DFT results

compound & space group & case & theory & E$_{strain}$ [meV/atom] & mean in-plane stress (negative in compression) [GPa] \\
\hline
ordered Mg$_{0.25}$Cd$_{0.25}$Zn$_{0.5}$O & P3m1, no. 156 & -1.5% biaxial strain in the (0001) plane & PBEsol & 3.327 & -2.635 \\